First-principles data

When triclinic C5H4P2O3Se2 (P-1) is calculated with HSE06+D3 (remark: doubtful), the conduction-band effective mass is 2.50 m₀. We ran GGA-PBEsol on orthorhombic Pb3Mg2S4Se (Imm2) and found that its conduction-band effective mass is 0.80 m₀. When orthorhombic SiI3F (Pnma) (external pressure of 4.5 GPa) is calculated with PBEsol+D3(BJ), the conduction-band effective mass is 0.73 m₀. We ran r2SCAN+D3(BJ) on rhombohedral Sb2S2Se (R-3m) and found that its conduction-band effective mass is 0.20 m₀. We ran r2SCAN-L on GeH3BCl5NSi (P21/m) (at 1 GPa) and found that its conduction-band effective mass is 2.57 m₀. When trigonal SnSeO (P31) is calculated with mBJ, the conduction-band effective mass is 0.40 m₀. When monoclinic Bi4S3Te3 (Cm) (ε_biax = +3% in the (0001) plane) is calculated with rev-vdW-DF2 (remark: doubtful: it relaxed to a cell whose proportions differ from the given one's by over 8%), the conduction-band effective mass is 0.42 m₀. We ran HSE on CuFeBr2I2 (P1) (+1% biaxial strain in the (001) plane) (remark: doubtful) and found that its conduction-band effective mass is 7.39 m₀. When trigonal Ca2TeF2 (P-3m1) (ε_biax = -0.5% in the (11-20) plane) is calculated with r2SCAN+SOC, the conduction-band effective mass is 0.55 m₀. When BaSrGeS4 (P21/m) (-2.4% uniaxial strain along [100], other dimensions held) is calculated with GGA-PBEsol, the conduction-band effective mass is 0.72 m₀. We ran HSE on monoclinic Pb2SeTe (Cm) and found that its conduction-band effective mass is 0.19 m₀. When 1T-hafnium(IV) sulfide (under uniaxial strain of +2% in the [0001] direction) is calculated with r²SCAN, the conduction-band effective mass is 0.60 m₀.